According to r2SCAN, CaCuRhF6 (P42nm) has an electron Fröhlich parameter α_e of 1.60, a binding energy of the electron polaron of 66 meV, an electron-polaron mass m_pol of 3.2 m₀, a Fröhlich polaron coupling constant for holes of 4.20 and an averaged LO-phonon energy E_LO of 40 meV.

At the r2SCAN level, Na3P3O6N3H3·H2O (C2) shows an electron Fröhlich parameter α_e of 3.07, a binding energy of the electron polaron of 165 meV, an electron-polaron mass m_pol of 1.0 m₀ and an averaged LO-phonon energy E_LO of 51 meV.